{"formula": "W2Se3Te", "sg": "P3m1", "case": "P on the Te site (P_Te), 25% P doping", "xc": "LDA", "remark": "doubtful", "net spin moment of the cell [μB]": 0.024, "largest spin moment on one atom [μB]": 0.002}
{"formula": "WMo3Se3Te5", "sg": "P3m1", "case": "neutral Se vacancy (V_Se) (site 3 of 3), 36-site supercell", "xc": "PBE", "net spin moment of the cell [μB]": 0.100, "largest spin moment on one atom [μB]": 0.033}
{"formula": "Fe4Si3Ge", "sg": "R3", "case": "neutral Si-on-Fe antisite (Si_Fe) (next to 6 Fe, 1 Ge and 6 Si), 32-site supercell", "xc": "r²SCAN", "remark": "doubtful: the moment doesn't fit the electron count, so bands are partly filled on this k-mesh", "net spin moment of the cell [μB]": 10.53, "largest spin moment on one atom [μB]": 1.568}
{"formula": "NaLiNb2O6", "sg": "R3", "case": "neutral H interstitial defect (H_i), 40-site supercell", "xc": "PBE", "net spin moment of the cell [μB]": 1}
{"formula": "SnSiS2Se2", "sg": "C2", "case": "Cl on the Se site (Cl_Se), 25% Cl doping", "xc": "RPBE", "net spin moment of the cell [μB]": 0.998, "largest spin moment on one atom [μB]": 0.189}
{"formula": "C15 CeAl2", "case": "neutral Ce vacancy (V_Ce), 24-site supercell", "xc": "PBEsol", "remark": "doubtful", "net spin moment of the cell [μB]": 5.812}
{"formula": "YGaSe3", "sg": "P3m1", "case": "neutral Y vacancy (V_Y), 35-site supercell", "xc": "LDA", "remark": "doubtful: the moment doesn't fit the electron count, so bands are partly filled on this k-mesh", "net spin moment of the cell [μB]": 1.922, "largest spin moment on one atom [μB]": 0.261}
{"formula": "BeCo", "sg": "Pm-3m", "case": "neutral Co vacancy (V_Co), 32-site supercell", "xc": "PBE", "net spin moment of the cell [μB]": 6.689, "largest spin moment on one atom [μB]": 1.130}
{"formula": "Al6P2AsSb3", "sg": "Pmm2", "case": "neutral P vacancy (V_P) (site 2 of 2), 48-site supercell", "xc": "PBEsol", "remark": "doubtful", "net spin moment of the cell [μB]": 0.333, "largest spin moment on one atom [μB]": 0.033}
{"formula": "MgZn3O4", "sg": "P-4m2", "case": "P substituting for O (next to 4 Zn), 1 in 16", "xc": "B3LYP", "remark": "doubtful", "net spin moment of the cell [μB]": 1}
{"formula": "W2S3Se", "sg": "P-6m2", "case": "neutral W vacancy (site 3 of 3), 36-atom cell", "xc": "PBE+D3(BJ)", "remark": "doubtful: the moment doesn't fit the electron count, so bands are partly filled on this k-mesh", "net spin moment of the cell [μB]": 0.623, "largest spin moment on one atom [μB]": 0.074}
{"formula": "LiNbWO6", "sg": "R3", "case": "Zn on the Li site (Zn_Li), 1 out of 4", "xc": "PBE", "remark": "doubtful", "net spin moment of the cell [μB]": 0.307, "largest spin moment on one atom [μB]": 0.058}